Relaxed structures from a DFT study of gaseous Ti(OMe)4(NHMe2); name: (dimethylamine)tetramethoxotitanium

They can include metastable forms and fragments. An ion may have rearranged or come apart. Learned potentials proposed many of the starting structures.

The neutral form of Ti(OMe)4(NHMe2) (6 C, 19 H, 1 N, 4 O and 1 Ti atoms, singlet), relaxed in ωB97X-D3(BJ):
31
pbc="F F F"
Ti -0.167 -0.246 -0.046
C -2.545 0.696 -1.498
O -1.198 0.302 -1.458
H -3.117 0.274 -0.651
H -2.636 1.797 -1.455
H -3.013 0.352 -2.437
C 1.571 -2.61 0.24
O 1.097 -1.502 -0.478
H 1.731 -3.464 -0.441
H 0.859 -2.921 1.027
H 2.537 -2.379 0.729
C -0.539 0.788 2.718
O 0.021 0.803 1.43
H -1.075 1.735 2.912
H -1.25 -0.05 2.825
H 0.254 0.68 3.479
C -2.039 -2.476 0.153
O -1.384 -1.375 0.725
H -2.612 -2.179 -0.745
H -2.741 -2.921 0.881
H -1.318 -3.256 -0.153
C 0.864 2.58 -1.069
N 1.385 1.213 -0.975
C 2.675 1.154 -0.282
H -0.069 2.57 -1.648
H 0.644 2.939 -0.053
H 1.585 3.269 -1.545
H 1.488 0.828 -1.909
H 3.428 1.817 -0.746
H 3.041 0.119 -0.293
H 2.523 1.463 0.763

The cation of Ti(OMe)4(NHMe2) (6 C, 19 H, 1 N, 4 O and 1 Ti atoms, charge +1, doublet), relaxed in ωB97X-D3(BJ):
31
pbc="F F F"
Ti -0.689 -0.432 0.531
C -2.073 1.598 -1.145
O -0.876 0.958 -0.712
H -2.821 0.848 -1.451
H -2.492 2.218 -0.337
H -1.854 2.246 -2.009
C 2.127 -1.116 1.321
O 1.087 -0.738 0.438
H 3.089 -0.72 0.954
H 2.205 -2.214 1.374
H 1.947 -0.719 2.334
C -1.93 0.019 3.315
O -1.137 0.09 2.147
H -2.397 0.998 3.503
H -2.718 -0.742 3.198
H -1.296 -0.246 4.175
C -2.242 -3.064 -0.2
O -1.671 -1.796 0.036
H -2.913 -3.008 -1.07
H -2.821 -3.383 0.681
H -1.451 -3.804 -0.4
C 2.403 2.22 -0.857
N 1.544 1.337 -1.585
C 2.051 0.415 -2.555
H 1.822 2.795 -0.127
H 3.178 1.623 -0.343
H 2.922 2.895 -1.561
H 0.51 1.258 -1.299
H 1.317 0.293 -3.367
H 2.15 -0.566 -2.049
H 3.028 0.734 -2.941

The anion of Ti(OMe)4(NHMe2) (6 C, 19 H, 1 N, 4 O and 1 Ti atoms, charge -1, doublet), relaxed in ωB97X-D3(BJ):
31
pbc="F F F"
Ti 0.042 -0.215 -0.056
C 1.801 -1.92 1.615
O 1.349 -0.641 1.314
H 1.466 -2.679 0.877
H 2.913 -1.964 1.646
H 1.443 -2.259 2.613
C -2.362 -1.977 0.045
O -1.752 -0.798 0.461
H -2.537 -2.672 0.898
H -3.361 -1.781 -0.409
H -1.758 -2.523 -0.707
C -0.07 1.264 -2.65
O 0.212 1.264 -1.291
H -0.188 0.239 -3.06
H -1.011 1.815 -2.877
H 0.736 1.762 -3.234
C 1.671 -1.754 -1.945
O 0.432 -1.655 -1.333
H 2.016 -0.791 -2.386
H 2.474 -2.079 -1.244
H 1.66 -2.496 -2.777
C -1.685 2.213 1.074
N -0.476 1.496 1.455
C 0.674 2.36 1.682
H -2.492 1.481 0.935
H -1.499 2.711 0.11
H -1.985 2.977 1.823
H -0.648 0.901 2.257
H 0.483 3.14 2.449
H 1.525 1.735 1.988
H 0.928 2.85 0.729

The neutral form of Ti(OMe)3(NHMe2) (5 C, 16 H, 1 N, 3 O and 1 Ti atoms, doublet), relaxed in ωB97X-D3(BJ):
26
pbc="F F F"
Ti 0.495 -0.172 0.4
C 3.383 1.006 -0.192
O 2.126 0.652 0.289
H 3.398 2.064 -0.518
H 3.679 0.382 -1.056
H 4.154 0.889 0.592
C -1.271 -1.519 2.535
O -0.275 -0.715 1.981
H -0.886 -2.079 3.407
H -2.126 -0.908 2.884
H -1.657 -2.256 1.804
C 0.54 -2.708 -1.08
O 0.051 -1.4 -0.984
H 1.071 -2.87 -2.038
H -0.282 -3.448 -1.028
H 1.254 -2.957 -0.265
C -2.26 0.859 -0.277
N -0.894 1.08 -0.772
C -0.545 2.5 -0.886
H -3.013 1.369 -0.903
H -2.338 1.238 0.753
H -2.465 -0.22 -0.27
H -0.8 0.612 -1.671
H 0.473 2.595 -1.289
H -0.558 2.955 0.116
H -1.25 3.051 -1.534

The cation of Ti(OMe)3(NHMe2) (5 C, 16 H, 1 N, 3 O and 1 Ti atoms, charge +1, singlet), relaxed in ωB97X-D3(BJ):
26
pbc="F F F"
Ti 0.255 -0.093 0.361
C 3.24 0.82 0.595
O 1.898 0.487 0.288
H 3.879 -0.065 0.456
H 3.31 1.17 1.636
H 3.575 1.62 -0.083
C -1.008 0.057 3.227
O -0.522 0.164 1.901
H -0.212 0.333 3.935
H -1.86 0.741 3.353
H -1.336 -0.976 3.421
C 0.143 -3.046 -0.681
O 0.014 -1.682 -0.322
H 1.197 -3.279 -0.893
H -0.461 -3.239 -1.58
H -0.22 -3.68 0.142
C -0.197 1.117 -2.319
N -0.802 1.174 -0.964
C -2.244 0.814 -0.973
H -0.743 1.771 -3.016
H -0.244 0.082 -2.685
H 0.854 1.431 -2.263
H -0.716 2.129 -0.618
H -2.652 0.917 0.041
H -2.345 -0.231 -1.297
H -2.802 1.464 -1.664

The anion of Ti(OMe)3(NHMe2) (5 C, 16 H, 1 N, 3 O and 1 Ti atoms, charge -1, singlet), relaxed in ωB97X-D3(BJ):
26
pbc="F F F"
Ti -0.392 0.013 0.147
C -2.975 0.39 1.908
O -2.133 0.218 0.835
H -3.493 -0.555 2.188
H -3.771 1.14 1.693
H -2.443 0.742 2.819
C -1.694 -0.468 -2.512
O -0.593 -0.624 -1.686
H -2.615 -0.19 -1.954
H -1.925 -1.405 -3.068
H -1.534 0.324 -3.28
C 0.423 2.232 2.047
O 0.754 1.108 1.311
H 0.952 3.143 1.681
H -0.663 2.465 2.02
H 0.699 2.118 3.122
C 1.859 -2.241 -0.545
N 1.747 -0.833 -0.197
C 2.414 0.046 -1.152
H 1.402 -2.847 0.25
H 2.912 -2.561 -0.699
H 1.286 -2.414 -1.469
H 2.072 -0.637 0.744
H 2.312 1.084 -0.804
H 3.49 -0.198 -1.274
H 1.908 -0.049 -2.125
